SiCl<sub>4</sub> + Zn(C<sub>2</sub>H<sub>5</sub>)<sub>2</sub> → SiCl<sub>3</sub>CH<sub>2</sub>CH<sub>3</sub> + Zn(C<sub>2</sub>H<sub>5</sub>)Cl ligand-exchange transition state in the gas phase, S = 0 pathway by ωB97X-D3(BJ) -> Si-Cl distance (breaking bond) 2.09 Å, Si-Cl Mayer bond order (breaking bond) 1.03, Zn-C distance (breaking bond) 2.05 Å, Zn-C Mayer bond order (breaking bond) 0.62, Si-C distance (forming bond) 2.45 Å, Si-C Mayer bond order (forming bond) 0.43
TS(Co(CH<sub>2</sub>CHCH<sub>2</sub>)(CO)<sub>2</sub> + SiH<sub>2</sub>Cl<sub>2</sub> → Co(CH<sub>2</sub>CHCH<sub>2</sub>)(SiH<sub>2</sub>Cl)Cl(CO)<sub>2</sub>, gas-phase oxidative addition), S = 0 pathway by ωB97X-D3(BJ) -> Si-Cl distance (breaking bond) 2.15 Å, Si-Cl Mayer bond order (breaking bond) 0.87, Co-Si distance (forming bond) 2.59 Å, Co-Si Mayer bond order (forming bond) 0.37, Co-Cl distance (forming bond) 2.31 Å, Co-Cl Mayer bond order (forming bond) 0.47
gas-phase silylation TS for PtCl2(CO)2 + Si2H6 → Pt(SiH3)Cl(CO)2 + SiH3Cl, singlet channel, step 1 out of 2 by ωB97X-D3(BJ) -> Si-Cl distance (bond that the reaction forms) 3.07 Å, Si-Cl Mayer bond order (bond that the reaction forms) 0.06
gaseous SiCl(OH)3⁺, doublet, cation of: chlorotrihydroxysilane by ωB97X-D3(BJ) -> Si-Cl distance 2.114 Å, shortest Si-O distance (center to ligand) 1.577 Å, longest Si-O distance (center to ligand) 1.665 Å, smallest Cl-Si-O angle 79 degrees, largest Cl-Si-O angle 115 degrees, smallest O-Si-O angle 114 degrees
the transition state of the gas-phase reaction HfCpCl3 + Si(NH2)4 → Hf(NH2)CpCl2 + SiCl(NH2)3, singlet path; second reactant: a molecular model of an amino group; surface modeled: silicon nitride by ωB97X-D3(BJ) (remark: another of the model's groups binds in the highest saddle, which may lie too low) -> Si-Cl distance (forming bond) 3.25 Å, Si-Cl Mayer bond order (forming bond) 0.13
gaseous SiCl4(PH3) by PBE0-D3(BJ) -> Si-Cl distance (centre to ligand) 2.023 Å, Si-P distance (centre to ligand) 4.159 Å, intrinsic atomic orbital charge on the central Si 1.13 e, Bader charge on the central Si 2.96 e
gaseous SiCl3(NSi2H6)⁺, doublet, cation of: trichloro(disilylamino)silane by ωB97X-D3(BJ) -> Si-Cl distance (center to ligand) 1.996 Å, Si-N distance (center to ligand) 1.796 Å, smallest Cl-Si-Cl angle (at the central atom) 113 degrees, largest Cl-Si-Cl angle (at the central atom) 114 degrees, smallest Cl-Si-N angle (at the central atom) 104 degrees, largest Cl-Si-N angle (at the central atom) 108 degrees
gaseous SiCl4(NMe3) by PBE0-D3(BJ) -> Si-Cl distance (centre to ligand) 2.023 Å, Si-N distance (centre to ligand) 3.374 Å, intrinsic atomic orbital charge on the central Si 1.13 e, Bader charge on the central Si 2.96 e
vapor-phase conversion of SiH<sub>2</sub>Cl<sub>2</sub> and Al(CH<sub>3</sub>)<sub>3</sub> into SiH<sub>2</sub>ClCH<sub>3</sub> and Al(CH<sub>3</sub>)<sub>2</sub>Cl by exchange of ligands by ωB97X-D3(BJ) -> Si-Cl distance (reacting bond in the first reactant) 2.04 Å, Si-Cl Mayer bond order (reacting bond in the first reactant) 1.18, Hirshfeld charge on the Si in the first reactant 0.35 e, Al-C distance (reacting bond in the second reactant) 1.96 Å, Al-C Mayer bond order (reacting bond in the second reactant) 1.05, Hirshfeld charge on the Al in the second reactant 0.59 e
transition state in the aqueous cleavage of the Si-Cl bond of Si(OSiH3)2(OH)-Cl (a cluster model of SiO2 with leftover Cl) by OH⁻, 3 further explicit waters, etchant at 1 mol/L, direct path with no adduct; at this point: Si-O forms, Si-Cl breaks and 3 H transfers by B3LYP-D4/C-PCM -> Si-Cl distance (bond to the leaving group) 2.339 Å, magnitude of the imaginary frequency 135 cm-1, Si-O distance (forming bond) 2.139 Å, angle between the forming bond and the bond to the leaving group 174 degrees
the gas-phase ligand exchange SiHCl3 + AlI3 → SiHCl2I + AlClI2 by ωB97X-D3(BJ) -> Si-Cl distance (reacting bond in the first reactant) 2.03 Å, Si-Cl Mayer bond order (reacting bond in the first reactant) 1.22, Hirshfeld charge on the Si in the first reactant 0.35 e, Al-I distance (reacting bond in the second reactant) 2.43 Å, Al-I Mayer bond order (reacting bond in the second reactant) 1.29, Hirshfeld charge on the Al in the second reactant 0.35 e
first intermediate in the aqueous cleavage of the Si-Cl bond of SiCl2(OH)-Cl by water (helped by HF), 3 further explicit waters, etchant at 1 mol/L, associative path; at this point: adduct by B3LYP-D4/C-PCM -> Si-Cl distance (bond to the leaving group) 2.101 Å
the gas-phase oxidative addition W(CO)5 + SiH2Cl2 → W(SiH2Cl)Cl(CO)5 by ωB97X-D3(BJ) -> Si-Cl distance (broken bond, in the product) 4.75 Å, Si-Cl Mayer bond order (broken bond, in the product) 0.04, W-Si distance (new bond in the product) 2.58 Å, W-Si Mayer bond order (new bond in the product) 0.70, W-Cl distance (new bond in the product) 2.47 Å, W-Cl Mayer bond order (new bond in the product) 0.86
the transition state of the gas-phase reaction HfCp2Cl2 + cyclo[OSiH2OSiH2OSiH2] → Hf(OSiH2OSiH2OSiH2Cl)Cp2Cl, singlet path; second reactant: a molecular model of a siloxane ring of three Si; surface modeled: silica by ωB97X-D3(BJ) -> Si-Cl distance (forming bond) 2.17 Å, Si-Cl Mayer bond order (forming bond) 0.85
saddle point of the gas-phase HCl + c-(CH<sub>2</sub>SiH<sub>2</sub>CH<sub>2</sub>SiH<sub>2</sub>) → CH<sub>3</sub>SiH<sub>2</sub>CH<sub>2</sub>SiH<sub>2</sub>Cl reaction, singlet path; second reactant: a molecular model of a carbosilane ring of two Si; surface modeled: a low-k organosilicate by ωB97X-D3(BJ) -> Si-Cl distance (forming bond) 2.62 Å, Si-Cl Mayer bond order (forming bond) 0.47
gaseous SiCl2(NMe3) by PBE0-D3(BJ) -> Si-Cl distance (centre to ligand) 2.145 Å, Si-N distance (centre to ligand) 2.070 Å, intrinsic atomic orbital charge on the central Si 0.46 e, Bader charge on the central Si 1.51 e
SiHCl<sub>3</sub> + SiH<sub>3</sub>N(CH<sub>3</sub>)<sub>2</sub> → SiHCl<sub>2</sub>N(CH<sub>3</sub>)<sub>2</sub> + SiH<sub>3</sub>Cl ligand-exchange transition state in the gas phase, S = 0 pathway by ωB97X-D3(BJ) -> Si-Cl distance (breaking bond) 2.54 Å, Si-Cl Mayer bond order (breaking bond) 0.43, Si-N distance (breaking bond) 1.98 Å, Si-N Mayer bond order (breaking bond) 0.66, Si-N distance (forming bond) 1.83 Å, Si-N Mayer bond order (forming bond) 0.84
initial complex of RhCl(CO)<sub>2</sub> with SiH(CH<sub>3</sub>)<sub>3</sub> on the gas-phase ligand-exchange pathway to RhH(CO)<sub>2</sub> + SiCl(CH<sub>3</sub>)<sub>3</sub>, singlet spin state by ωB97X-D3(BJ) -> Si-Cl distance (bond that the reaction forms) 3.38 Å, Si-Cl Mayer bond order (bond that the reaction forms) 0.04
gas-phase reaction SiCl(CH3)3 + cyclo[OSiH2OSiH2] → Si(CH3)3(OSiH2OSiH2Cl), second reactant: a molecular model of a siloxane ring of two Si; surface modeled: silica by ωB97X-D3(BJ) -> Si-Cl distance (broken bond, in the product) 4.20 Å, Si-Cl Mayer bond order (broken bond, in the product) 0.00, Si-O distance (new bond in the product) 1.66 Å, Si-O Mayer bond order (new bond in the product) 1.03, Si-Cl distance (new bond in the product) 2.06 Å, Si-Cl Mayer bond order (new bond in the product) 1.11
saddle point of the gas-phase MoOCl<sub>4</sub> + c-(OSiH<sub>2</sub>OSiH<sub>2</sub>OSiH<sub>2</sub>) → MoO(OSiH<sub>2</sub>OSiH<sub>2</sub>OSiH<sub>2</sub>Cl)Cl<sub>3</sub> reaction, singlet path; second reactant: a molecular model of a siloxane ring of three Si; surface modeled: silica by ωB97X-D3(BJ) -> Si-Cl distance (forming bond) 2.29 Å, Si-Cl Mayer bond order (forming bond) 0.70
gaseous SiH2Cl2 by PBE0-D3(BJ) -> Si-Cl distance 2.04 Å, Si-H distance 1.47 Å
intermediate formed when RhCl(CO)<sub>2</sub> undergoes gas-phase ligand exchange with SiH<sub>2</sub>Cl<sub>2</sub> to yield RhH(CO)<sub>2</sub> and SiHCl<sub>3</sub>, singlet spin state, its reacting bonds limited to the old rhodium–chlorine and the new rhodium–hydrogen by ωB97X-D3(BJ) -> Si-Cl distance (bond that the reaction forms) 4.31 Å, Si-Cl Mayer bond order (bond that the reaction forms) 0.05
[HCl···SiF(OSiH<sub>3</sub>)<sub>3</sub>]‡ transition state on the gas-phase pathway to HF + SiCl(OSiH<sub>3</sub>)<sub>3</sub>, singlet path; second reactant: a molecular model of a fluoride; surface modeled: silica by ωB97X-D3(BJ) -> Si-Cl distance (forming bond) 2.44 Å, Si-Cl Mayer bond order (forming bond) 0.62
post-reaction complex of the ligand exchange Al(CH<sub>3</sub>)<sub>2</sub>Cl + Si<sub>2</sub>H<sub>6</sub> → AlH(CH<sub>3</sub>)<sub>2</sub> + SiH<sub>3</sub>SiH<sub>2</sub>Cl in the gas phase, singlet spin state by ωB97X-D3(BJ) -> Si-Cl distance (bond that the reaction forms) 2.12 Å, Si-Cl Mayer bond order (bond that the reaction forms) 0.93